Compound	Symmetry	System	Theory	Result
Mo3Rb2As3	No. 187	neutral V_Rb defect (site 1 of 2), 32-atom host supercell	PBEsol	N(E) within ~0.4 eV of E_F 0.605 states/eV per atom
RhFe3Sb8	No. 10	neutral V_Fe defect (site 1 of 2), 24-atom host supercell	PBEsol	N(E) within ~0.4 eV of E_F 0.572 states/eV per atom; spin polarisation in the vicinity of the Fermi level 1.72 %; net spin magnetization integrated over the cell 1.376 μB; largest single-site spin moment (m_max) 0.563 μB
Al5TaTi4	No. 10	neutral Ta_Ti defect (next to 8 Al and 4 Ti), 30-atom host supercell	HSE06	N(E) within ~0.4 eV of E_F 0.493 states/eV per atom
SnTaSSe3	-	Bi_Se defect (next to 1 Sn and 2 Ta) in a sheet, doped with 16.7% bismuth	r2SCAN	N(E) within ~0.4 eV of E_F 0.247 states/eV per atom
Cu4InSn2Bi	Pmm2	-	HSE06	N(E) within ~0.4 eV of E_F 0.292 states/eV per atom; enthalpy of mixing ΔH_mix from the Pmm2 end members Cu4Sn3Bi and Cu4In3Bi -13.40 meV per atom
Co3Ti2Sc	No. 123	-	LDA	N(E) within ~0.4 eV of E_F 1.104 states/eV per atom; largest single-site spin moment (m_max) 0.004 μB
Pd3Pt4Mn	No. 139	neutral Pt_Mn defect, 32-atom host supercell	PBEsol	N(E) within ~0.4 eV of E_F 1.281 states/eV per atom; spin polarisation in the vicinity of the Fermi level 12.72 %; largest single-site spin moment (m_max) 3.725 μB
Sc4GeTe3	Cmmm	Sb substituting for Ge, 1 in 4	r2SCAN	N(E) within ~0.4 eV of E_F 0.530 states/eV per atom